BaSrAlNbO6 (F-43m); WC (remark: doubtful: it includes the strain energy of another functional's geometry); energy relative to the composition-weighted average of Sr2AlNbO6 and Ba2AlNbO6 in their Fm-3m forms: 7.05 meV per atom